Calculated properties

crystal & system & functional & remark & result \\
\hline
hydrolytic Si–O cleavage facilitated by aqueous F⁻ in a SiF3-OSi(OH)3 cluster representing SiO2 & explicit solvation by 3 further H2O, 1 mol dm⁻³ etchant, by an associative mechanism & ωB97M-V/SMD//B3LYP-D4 & this method missed its lab check & electronic energy of INT3 (adduct) relative to the separated reactants -72.0 kJ mol⁻¹; electronic energy of the fourth saddle point (Si–O dissociation step) relative to the separated-reactant asymptote -70.0 kJ mol⁻¹ \\
aqueous Si-O scission with H2O2 as the etching species (no O-O cleavage, SiF3-OSi(OH)3 cluster for SiO2) & explicit solvation by 3 further H2O, 1 mol dm⁻³ etchant, by an associative mechanism & ωB97M-V/SMD//B3LYP-D4 & this method missed its lab check & electronic energy of INT3 (adduct) relative to the separated reactants -34.5 kJ mol⁻¹; electronic energy of the fourth transition state relative to the separated reactants (Si-O breaks and H transfer) -14.1 kJ/mol; relative electronic energy of the product complex (separated reactants set to zero) -29.1 kJ mol⁻¹ \\
Si-N bond-breaking reaction in wet etching of silicon nitride (modeled as a Si(NH2)(OH)2-N(SiH3)2 cluster) by aqueous HF2⁻ with NH4⁺ & 3 additional explicit water molecules, 1 M preassociated etchant, associative pathway & ωB97M-V/SMD//B3LYP-D4 & this method missed its lab check & electronic energy of INT3 (adduct) relative to the separated reactants -93.8 kJ mol⁻¹; electronic energy of the fourth saddle point (Si–N dissociation step) relative to the separated-reactant asymptote -81.6 kJ mol⁻¹; relative electronic energy of the product complex (separated reactants set to zero) -118.2 kJ mol⁻¹ \\
SiF3-SiF3 as a silicon cluster model, Si-Si bond oxidized by H2O2(aq) & stepwise oxidation mechanism, 3 additional explicit waters, etchant concentration 1 mol/L & ωB97M-V/SMD//B3LYP-D4 & this method missed its lab check & electronic energy of INT3 (adduct) relative to the separated reactants -79.6 kJ mol⁻¹; electronic energy of the fourth transition state relative to the separated reactants (Si-O forms and H transfer) -66.1 kJ/mol; ΔE(INT4, adduct) vs. separated reactants -77.2 kJ mol⁻¹; E(TS5) − E(separated reactants), H transfer -63.5 kJ mol⁻¹; fifth-intermediate (adduct) electronic energy referenced to the reactants at infinite separation -72.1 kJ mol⁻¹; electronic energy of the sixth intermediate relative to the separated reactants (adduct) -69.4 kJ/mol \\
the aqueous cleavage of the Si-O bond of SiF-O at a corner of the prism Si6O9, on the edge between its two triangles, whose other corners bear H (a cluster model of SiO2) by HF2⁻ & 3 further explicit waters, etchant at 1 mol/L, associative path & ωB97M-V/SMD//B3LYP-D4 & this method missed its lab check & electronic energy of INT3 (adduct) relative to the separated reactants -72.9 kJ mol⁻¹; electronic energy of the fourth saddle point (Si–O dissociation step) relative to the separated-reactant asymptote -64.7 kJ mol⁻¹; relative electronic energy of the product complex (separated reactants set to zero) -102.3 kJ mol⁻¹ \\
the aqueous cleavage of the Si-H bond of SiH(NH2)2-H (a cluster model of hydrogen-rich nitride or polysilazane) by F⁻ & 3 further explicit waters, etchant at 1 mol/L, associative path & ωB97M-V/SMD//B3LYP-D4 & this method missed its lab check & relative electronic energy of the third intermediate, post-cleavage with a new group bonded to the central atom, referenced to the infinitely separated reactants -44.8 kJ mol⁻¹; electronic energy of the fourth transition state relative to the separated reactants (Si-N breaks and H transfer) -30.0 kJ/mol; relative electronic energy of the product complex (separated reactants set to zero) -101.1 kJ mol⁻¹ \\